Computed values

Q: What does r2SCAN+rVV10 give for C$_{23}$H$_{12}$OS$_2$ (space group C2, no. 5)?
A: The nearest neighbours (C–H) is 1.08 Å, the nearest neighbours (C–O) is 1.21 Å, the nearest neighbours (C–C) is 1.37 Å and the nearest neighbours (C–S) is 1.70 Å.

Task: estimate the r2SCAN meta-GGA result for Pd$_6$CuAg$_2$ (space group Fmmm, no. 69).
Answer: mean Bader basin volume (Pd) 15.6 Å³, mean Bader basin volume (Cu) 11.8 Å³ and mean Bader basin volume (Ag) 15.2 Å³

Task: estimate the r2SCAN meta-GGA result for Hf$_4$Mn$_3$Co (space group P2/m, no. 10).
Answer: plasma frequency 2.29 eV, rms Fermi velocity 2.14 ×10⁵ m/s, resistivity times mean free path 22.3 ×10⁻¹⁶ Ω m², lowest plasma frequency 1.87 eV, highest plasma frequency 2.77 eV and resistivity times mean free path along best axis 16.4 ×10⁻¹⁶ Ω m²

Task: estimate the r2SCAN meta-GGA result for Mg$_3$Zr$_3$N (space group Fd-3m, no. 227).
Answer: mean Bader basin volume (Mg) 9.5 Å³, mean Bader basin volume (Zr) 26.6 Å³ and mean Bader basin volume (N) 13.9 Å³

Task: estimate the r2SCAN meta-GGA result for Sr2ZnGa (space group Fm-3m).
Answer: calculated band gap 0.00 eV

Task: estimate the r2SCAN meta-GGA result for LiPd$_2$Sn$_2$ (space group P-3m1, no. 164).
Answer: states at the Fermi level 0.26 per eV per atom

Q: What does r2SCAN meta-GGA give for Sc$_6$RhPd$_2$ (space group Immm, no. 71)?
A: The mean Bader basin volume (Sc) is 14.8 Å³, the mean Bader basin volume (Rh) is 36.8 Å³ and the mean Bader basin volume (Pd) is 27.8 Å³.

Task: estimate the r2SCAN meta-GGA result for SrEu$_2$Ti$_2$O$_7$ (space group I4/mmm, no. 139).
Answer: formation energy -3.41 eV/atom

Q: What does r2SCAN meta-GGA give for Hf2Fe2Al (space group Cmmm)?
A: The reflectance (450 nm) is 54 %, the reflectance (550 nm) is 58 %, the reflectance (633 nm) is 56 % and the reflectance (650 nm) is 56 %.

Q: What does r2SCAN+rVV10 give for MnNbSe$_4$ (space group P2/m, no. 10)?
A: The bulk modulus is 35 GPa.

Q: What does r2SCAN+rVV10 give for C$_4$H$_7$N$_2$O$_3$PZn (space group P2$_1$2$_1$2$_1$, no. 19)?
A: The bulk modulus is 20 GPa.

Q: What does r2SCAN meta-GGA give for Sr$_3$Cu$_3$Zn$_2$ (space group Cmcm, no. 63)?
A: The reflectance (450 nm) is 57 %, the reflectance (550 nm) is 66 %, the reflectance (633 nm) is 68 % and the reflectance (650 nm) is 69 %.

Q: What does r2SCAN meta-GGA give for Cu$_2$PtAl (space group I-4m2, no. 119)?
A: The volume is 13.0 Å³/atom.

Task: estimate the r2SCAN meta-GGA result for the 121Sb Mössbauer resonance in Sc$_4$Sb$_2$TeSe (space group P2/m, no. 10).
Answer: mean isomer shift against InSb 1.53 mm/s

Task: estimate the r2SCAN shifted to the HSE06 gap result for La$_2$InRhO$_6$ (space group P2$_1$/c, no. 14).
Answer: refractive index at long wavelengths 2.22, electronic permittivity 4.91, refractive index at 589 nm 2.29, birefringence at long wavelengths 0.029, birefringence at 589 nm 0.033 and Abbe number 21

Q: What does r2SCAN meta-GGA give for CaEu$_2$UO$_6$ (space group P2$_1$/c, no. 14)?
A: The calculated band gap is 0.00 eV.